## tetragonal CuAl3Sb2Te2 in P-4m2, no. 115
DFT (PBEsol) results
bulk elastic modulus: 56 GPa

## cubic TiPdSi in F-43m, no. 216
PET-OMAD-S (machine-learned potential) results
bulk elastic modulus: 155 GPa